Crystal  Space group  System  Functional  Remark  Lowest eigenvalue of the elastic dipole tensor in charge state 0 (positive for lattice expansion) [eV]  Middle principal value of the elastic dipole tensor P<sub>ij</sub> at q = 0 (positive = expands the crystal) [eV]  P<sub>1</sub> in the 0 charge state (elastic dipole principal values ordered P<sub>1</sub> ≥ P<sub>2</sub> ≥ P<sub>3</sub>, positive for dilatation of the crystal) [eV]
wurtzite AlN  No. 186  C-Ca pair (C<sub>N</sub>–Ca<sub>Al</sub>), in its lowest form at each charge  DD-r²SCAN  not checked against measurements  17.7  19.3  24.3